First-principles data

At the r²SCAN level, CaMg$_{3}$Zn$_{4}$ (#51) shows a density of states at the Fermi level of 0.41 per eV per atom.
At the r²SCAN level, ordered Hf$_{0.5}$Ti$_{1.5}$N (#38) shows an average Bader charge of Hf of 0.75 e, an average Bader charge of Ti of 1.10 e and an average Bader charge of N of -2.03 e.
At the HSE06 + SOC level, ScTaN$_{2}$ (#194) shows a minimum electron effective mass m*$_{e}$,min over all directions of 0.22 mₑ, a maximum electron effective mass m*$_{e}$,max over all directions of 0.50 mₑ, a DOS effective mass m$_{d}$* of the conduction band of 0.98 mₑ, a conduction band effective density of states N$_{c}$ at 300 K of 2.4e+19 per cm³, an effective mass (holes) of 0.067 mₑ and a smallest principal hole effective mass of 0.046 mₑ.
According to r²SCAN, Rb$_{2}$Np$_{3}$O$_{8}$(TeO$_{3}$)$_{2}$ (#2) has a DOS effective mass m$_{d}$* of the conduction band of 12 mₑ, a conduction band effective density of states N$_{c}$ at 300 K of 1.1e+21 per cm³, a separation between the lowest conduction band and the next one of the same spin of 0.01 eV, a m$_{h}$* (DOS) of 22 mₑ, an effective valence band density of states (300 K) of 2.6e+21 per cm³ and an energy separation to the next valence band of the same spin of 0.08 eV.
At the r²SCAN level, CaZn$_{5}$ (#62) shows a product of resistivity and electron mean free path along the least favourable axis of 26.8 ×10⁻¹⁶ Ω m².
At the r²SCAN level, NiGeAs (Pmn21) shows a product of resistivity and electron mean free path along the least favourable axis of 59.3 ×10⁻¹⁶ Ω m².
At the r²SCAN level, ordered Ba$_{0.125}$Sr$_{0.875}$NbO$_{3}$ (#221) shows an ε′(633 nm) of -1.5 and an absorptive part ε$_{2}$ of the complex permittivity for 633 nm light of 0.30.
At the r²SCAN level, V$_{4}$Mn$_{2}$Zn$_{3}$C$_{3}$ (#15) shows an average Bader charge of V of 1.23 e, an average Bader charge of Mn of 0.69 e, an average Bader charge of Zn of -0.42 e and an average Bader charge of C of -1.68 e.
At the r²SCAN level, Ag$_{2}$Au$_{5}$Ga (#55) shows a nearest-neighbour Au–Ga distance of 2.68 Å and a nearest-neighbour Ag–Au distance of 2.82 Å.
At the r2SCAN+rVV10 level, Pb2CdO2Cl2 (C2/m) shows a m$_{h}$* (DOS) of 1.5 mₑ, an effective valence band density of states (300 K) of 4.8e+19 per cm³ and an energy spacing of the two uppermost valence bands of 0.68 eV.
At the r2SCAN+rVV10 level, C$_{18}$H$_{11}$BF$_{2}$N$_{2}$O$_{2}$ (#4) shows an average Bader charge of C of 0.20 e, an average Bader charge of H of 0.10 e, an average Bader charge of B of 2.46 e, an average Bader charge of O of -1.24 e, an average Bader charge of N of -1.43 e and an average Bader charge of F of -0.86 e.
According to r²SCAN, Ca$_{2}$NiPdSn$_{4}$ (#38) has an absorption cross section per particle volume (C$_{abs}$/V) for a small sphere immersed in water, 400 to 700 nm of 16 μm²/μm³ and an absorption cross section per particle volume (C$_{abs}$/V) for a small sphere immersed in water, 700 to 1350 nm of 7.0 μm²/μm³.
According to r2SCAN+rVV10, In3AlSb4 (I-42m) has a bulk modulus of 49 GPa.
At the r2SCAN shifted to the HSE06 gap level, TlNpO$_{3}$(TeO$_{3}$) (#1) shows a calculated absorption onset relative to the band gap of 0.08 eV, a direct-transition absorption onset at α = 10 × 10⁴ cm⁻¹ of 3.37 eV, an α$_{direct}$ at λ = 589 nm of 0.00 per μm and a theoretical maximum power conversion efficiency of a 0.5 μm thick solar cell from direct absorption of 7.0 %.
At the r2SCAN+rVV10 level, IrV2Se6 (P-1) shows a spin contribution to the total magnetic moment with SOC of 1.47 μB per formula unit.
According to r²SCAN, dhcp lanthanum (#194) has an ε′(633 nm) of -18 and an absorptive part ε$_{2}$ of the complex permittivity for 633 nm light of 24.
According to r²SCAN, V$_{3}$Rh$_{2}$Pt (#74) has an elastic tensor component C$_{11}$ of 307 GPa, an elastic tensor component C$_{12}$ of 160 GPa, an elastic tensor component C$_{13}$ of 199 GPa, an elastic tensor component C$_{22}$ of 403 GPa, an elastic tensor component C$_{23}$ of 165 GPa and an elastic tensor component C$_{33}$ of 293 GPa.
According to r²SCAN, Zr$_{4}$Au$_{3}$In (#123) has a R at λ = 450 nm of 43 %, a R at λ = 550 nm of 42 %, a R at λ = 633 nm of 46 % and a R at λ = 650 nm of 47 %.
At the r²SCAN level, NbCo$_{8}$ (#139) shows an ε$_{2}$ at 0.5 eV excluding the intraband (Drude) term of 99, an ε$_{2}$ at 0.75 eV excluding the intraband (Drude) term of 55, an ε$_{2}$ at 1 eV excluding the intraband (Drude) term of 42, an ε$_{2}$ at 1.25 eV excluding the intraband (Drude) term of 44, an ε$_{2}$ at 1.5 eV excluding the intraband (Drude) term of 41 and an ε$_{2}$ at 2 eV excluding the intraband (Drude) term of 31.
At the HSE06 level, CaPdF$_{6}$ (#148) shows a calculated smallest direct gap of 4.51 eV and a calculated fundamental gap including spin–orbit effects of 4.48 eV.
According to r²SCAN, Ca2PdSn (Amm2) has a R at λ = 450 nm of 55 %, a R at λ = 550 nm of 52 %, a R at λ = 633 nm of 58 % and a R at λ = 650 nm of 59 %.
According to r²SCAN, YPd$_{4}$CuSn$_{2}$ (#166) has a shear modulus of 23.7 GPa, a modulus of elasticity of 66.4 GPa, a Poisson ratio of 0.40, a density of 9.62 g/cm³, a bulk modulus under hydrostatic loading of 103 GPa and an elastic anisotropy (universal index) of 3.6.
At the r²SCAN level, the Mössbauer signal from 193Ir nuclei in Sr$_{2}$IrZn$_{2}$ (#12) shows an Ir Mössbauer isomer shift with respect to iridium metal of 1.24 mm/s.
According to r2SCAN+rVV10, CsCl-type cerium monotelluride has a D(E$_{F}$) with spin-orbit interaction of 0.74 per eV per atom.
According to r²SCAN, Ga$_{2}$(HPO$_{3}$)$_{3}$ (gallium phosphite) (#176) has a DOS effective mass m$_{d}$* of the conduction band of 0.85 mₑ, a conduction band effective density of states N$_{c}$ at 300 K of 2e+19 per cm³, an energy of the next conduction band above the lowest one of 0.37 eV, an effective mass (holes) of 7.5 mₑ, a m$_{h}$* (DOS) of 16 mₑ and an effective valence band density of states (300 K) of 1.7e+21 per cm³.
At the r²SCAN level, Li$_{2}$SmTmSe$_{4}$ (#10) shows a mean atomic volume of 23.3 Å³ per atom.
According to HSE06, scrutinyite (lead dioxide) has a calculated bandgap of 0.20 eV. In experiments on PbO2 (β, P42/mnm), the optical gap is 1.7 eV.
According to r²SCAN, Zr2Fe2GeSiC (Cm) has a maximum spin moment within an atomic sphere of 2.20 Bohr magnetons.
According to r²SCAN, Mg4Cu (I4/m) has an unscreened Drude plasma energy of 6.83 eV, a minimum principal-axis bare plasma energy ħω_p,min of 6.37 eV, a position of the lowest plasmon resonance of 11.35 eV, a localised surface plasmon Q factor (−ε$_{1}$/ε$_{2}$) for 633 nm light of 2.0, a solar absorptance of an opaque sample of 15 % and a luminous transmittance T$_{lum}$ for a 10 nm thin film of 20 %.
According to r2SCAN+rVV10, CsHgBr (Fmmm) has a formation energy of -1.22 eV per atom.
According to r²SCAN, K$_{3}$Sr$_{2}$AmO$_{6}$ (#12) has a principal component of the electric field gradient at the strontium site of 8.49 ×10²¹ V/m², a strontium electric field gradient (EFG) asymmetry parameter of 0.02, an absolute value of the nuclear quadrupole coupling constant of strontium of 62.6 MHz and a highest-frequency Sr NQR line of 10.4 MHz.
According to r2SCAN+U+rVV10, C$_{6}$H$_{13}$Cl$_{2}$Fe$_{2}$NO$_{11}$ (#9) has a shear modulus of 7.4 GPa, a modulus of elasticity of 19.8 GPa, a Poisson ratio of 0.33, a density of 1.95 g/cm³, a bulk modulus under hydrostatic loading of 18.8 GPa and an elastic anisotropy (universal index) of 0.94.